r²SCAN+D4 predicts that SbSI(0001) (P-3m1, trigonal) has an ionization energy of 6.20 eV.

r2SCAN meta-GGA predicts that MgCdZn2Te4(102) (I-42m, tetragonal) has an ionization energy of 5.62 eV.

r2SCAN meta-GGA gives the (2-21) surface of Sc5AsS6 (P-1) an ionization energy of 5.24 eV.

r²SCAN+rVV10 gives MgPdO3(0001) (R-3, rhombohedral) an ionization energy of 7.87 eV.

r²SCAN+rVV10 gives Li2MgGeSe4(001) (I-42m, tetragonal) an ionization energy of 4.79 eV.

r2SCAN meta-GGA predicts that Ca3(AsO4)2(10-2) (C2/c, monoclinic) has an ionization energy of 7.31 eV.

r2SCAN meta-GGA predicts that a (101)-oriented surface of TlZnO(AsO4) (Pnnm, orthorhombic) has an ionization energy of 7.28 eV.

r2SCAN meta-GGA gives Sc2TeS2(100) (Fdd2, orthorhombic) an ionization energy of 5.36 eV.